* BaTaS3 (space group P63/mmc, #194): revPBE mean density of states in a window of roughly ±0.2 eV centred on E_F 0.315 states/eV per atom, modulus of rigidity (Hill average) 11.73 GPa, VRH Young's modulus 32.42 GPa, elastic tensor component C11 74.35 GPa, elastic tensor component C12 29.30 GPa, elastic tensor component C13 19.08 GPa